When Fr₂Po₂Pt (Immm) is calculated with r2SCAN+rVV10, the average Bader volume per Fr atom is 44.0 Å^3, the average Bader volume per Pt atom is 30.1 Å^3 and the average Bader volume per Po atom is 44.3 Å^3.

When C₁₀H₁₀FNO₃S (P1̄) is calculated with r2SCAN+rVV10, the average Bader volume per C atom is 9.3 Å^3, the average Bader volume per H atom is 5.8 Å^3, the average Bader volume per O atom is 18.1 Å^3, the average Bader volume per N atom is 14.0 Å^3, the average Bader volume per S atom is 15.8 Å^3 and the average Bader volume per F atom is 15.6 Å^3.

When NaGd(SeO4)2 (P-1) is calculated with DFT (r2SCAN), the average Bader volume per Na atom is 9.0 Å^3, the average Bader volume per Gd atom is 14.2 Å^3, the average Bader volume per Se atom is 8.1 Å^3 and the average Bader volume per O atom is 15.4 Å^3.

When NbPt₃Rh (Cmcm) is calculated with DFT (r2SCAN), the average Bader volume per Nb atom is 11.6 Å^3, the average Bader volume per Rh atom is 14.6 Å^3 and the average Bader volume per Pt atom is 16.7 Å^3.

We ran DFT (r2SCAN) on In₂PtSr₂ (C2/m) and found that its average Bader volume per Sr atom is 21.6 Å^3, its average Bader volume per Pt atom is 33.1 Å^3 and its average Bader volume per In atom is 35.3 Å^3.

When Ag₅Sr₂Zn₂ (P4/mmm) is calculated with DFT (r2SCAN), the average Bader volume per Sr atom is 18.8 Å^3, the average Bader volume per Ag atom is 24.5 Å^3 and the average Bader volume per Zn atom is 19.2 Å^3.

When F₆K₂NaPb (P2₁/c) is calculated with DFT (r2SCAN), the average Bader volume per K atom is 19.7 Å^3, the average Bader volume per Na atom is 8.0 Å^3, the average Bader volume per Pb atom is 16.8 Å^3 and the average Bader volume per F atom is 17.3 Å^3.

We ran r2SCAN+rVV10 on Ga₃Sb₄Zn (I4̄2m) and found that its average Bader volume per Zn atom is 18.7 Å^3, its average Bader volume per Ga atom is 20.8 Å^3 and its average Bader volume per Sb atom is 35.8 Å^3.

When Y4MnOS6 (P63mc) is calculated with DFT (r2SCAN), the average Bader volume per Y atom is 14.0 Å^3, the average Bader volume per Mn atom is 11.2 Å^3, the average Bader volume per O atom is 13.3 Å^3 and the average Bader volume per S atom is 25.6 Å^3.

We ran DFT (r2SCAN) on Cd₂O₃Rb₂ (P2₁/c) and found that its average Bader volume per Rb atom is 25.2 Å^3, its average Bader volume per Cd atom is 18.0 Å^3 and its average Bader volume per O atom is 16.5 Å^3.

When Al₂Ca₃Cu₇ (R3̄m) is calculated with DFT (r2SCAN), the average Bader volume per Ca atom is 13.6 Å^3, the average Bader volume per Cu atom is 19.2 Å^3 and the average Bader volume per Al atom is 11.3 Å^3.

We ran DFT (r2SCAN) on C14 Laves phase Fe₂Zr and found that its average Bader volume per Zr atom is 14.6 Å^3 and its average Bader volume per Fe atom is 15.2 Å^3.

We ran DFT (r2SCAN) on CoIn₂Ti₆ (P6̄2m) and found that its average Bader volume per Ti atom is 13.6 Å^3, its average Bader volume per Co atom is 21.4 Å^3 and its average Bader volume per In atom is 27.9 Å^3.

We ran r2SCAN+rVV10 on Ce₅LiTe₈ (C2) and found that its average Bader volume per Li atom is 4.7 Å^3, its average Bader volume per Ce atom is 22.2 Å^3 and its average Bader volume per Te atom is 40.1 Å^3.

We ran DFT (r2SCAN) on magnesium aluminum oxide (MgAl₂O₄) (Imma) and found that its average Bader volume per Mg atom is 4.2 Å^3, its average Bader volume per Al atom is 3.5 Å^3 and its average Bader volume per O atom is 13.5 Å^3.

We ran DFT (r2SCAN) on Ba₄IrSr (C2/m) and found that its average Bader volume per Ba atom is 47.5 Å^3, its average Bader volume per Sr atom is 83.7 Å^3 and its average Bader volume per Ir atom is 39.2 Å^3.

We ran DFT (r2SCAN) on rhodium sesquisulfide (Rh₂S₃) (R3̄) and found that its average Bader volume per Rh atom is 14.2 Å^3 and its average Bader volume per S atom is 19.5 Å^3.

When Al₁₉CrO₃₀ (P1) is calculated with r2SCAN+U, the average Bader volume per Al atom is 3.2 Å^3, the average Bader volume per Cr atom is 7.4 Å^3 and the average Bader volume per O atom is 12.0 Å^3.

When Al₉La₂Pd₃ (C2/c) is calculated with DFT (r2SCAN), the average Bader volume per La atom is 22.0 Å^3, the average Bader volume per Pd atom is 29.4 Å^3 and the average Bader volume per Al atom is 13.3 Å^3.

We ran r2SCAN+U on Br₄Cl₂Cs₂Pu (C2/m) and found that its average Bader volume per Cs atom is 39.9 Å^3, its average Bader volume per Pu atom is 18.7 Å^3, its average Bader volume per Br atom is 40.3 Å^3 and its average Bader volume per Cl atom is 34.8 Å^3.

We ran r2SCAN+rVV10 on C₅H₄O₄ (Cmcm) and found that its average Bader volume per C atom is 7.6 Å^3, its average Bader volume per H atom is 5.8 Å^3 and its average Bader volume per O atom is 16.2 Å^3.

When Fe₂NaO₃ (P2₁/m) is calculated with r2SCAN+U, the average Bader volume per Na atom is 7.6 Å^3, the average Bader volume per Fe atom is 8.6 Å^3 and the average Bader volume per O atom is 12.8 Å^3.

We ran DFT (r2SCAN) on ThCd2Pb (P4/mmm) and found that its average Bader volume per Th atom is 25.8 Å^3, its average Bader volume per Cd atom is 25.2 Å^3 and its average Bader volume per Pb atom is 30.6 Å^3.

We ran DFT (r2SCAN) on Mg₄SnZn₃ (P4/mmm) and found that its average Bader volume per Mg atom is 6.9 Å^3, its average Bader volume per Zn atom is 28.5 Å^3 and its average Bader volume per Sn atom is 38.1 Å^3.

When Ir₅Sr₂Zn₁₂ (R3̄m) is calculated with DFT (r2SCAN), the average Bader volume per Sr atom is 18.2 Å^3, the average Bader volume per Ir atom is 19.4 Å^3 and the average Bader volume per Zn atom is 15.1 Å^3.

When Co3Ni2Ir6 (P-1) is calculated with DFT (r2SCAN), the average Bader volume per Co atom is 9.9 Å^3, the average Bader volume per Ni atom is 10.1 Å^3 and the average Bader volume per Ir atom is 15.3 Å^3.

When Ge₄Ir₃ (Pnma) is calculated with DFT (r2SCAN), the average Bader volume per Ir atom is 19.3 Å^3 and the average Bader volume per Ge atom is 13.4 Å^3.

When C₂₈H₃₂Br₂CuN₈O₂ (P1̄) is calculated with r2SCAN+rVV10, the average Bader volume per N atom is 11.9 Å^3, the average Bader volume per H atom is 5.8 Å^3, the average Bader volume per Cu atom is 9.9 Å^3, the average Bader volume per C atom is 10.2 Å^3, the average Bader volume per O atom is 18.7 Å^3 and the average Bader volume per Br atom is 39.7 Å^3.

When AlAu₂Ca₂In₃ (Cm) is calculated with DFT (r2SCAN), the average Bader volume per Ca atom is 14.4 Å^3, the average Bader volume per Au atom is 30.6 Å^3, the average Bader volume per In atom is 25.8 Å^3 and the average Bader volume per Al atom is 13.6 Å^3.

When Ag₄Cu (C2/m) is calculated with DFT (r2SCAN), the average Bader volume per Cu atom is 12.5 Å^3 and the average Bader volume per Ag atom is 17.0 Å^3.

When Hf₂Ir (I4/mcm) is calculated with DFT (r2SCAN), the average Bader volume per Hf atom is 16.8 Å^3 and the average Bader volume per Ir atom is 25.8 Å^3.

When CsGeKSSe₂ (C2/m) is calculated with r2SCAN+rVV10, the average Bader volume per Cs atom is 39.0 Å^3, the average Bader volume per K atom is 22.8 Å^3, the average Bader volume per Ge atom is 14.9 Å^3, the average Bader volume per Se atom is 43.0 Å^3 and the average Bader volume per S atom is 34.0 Å^3.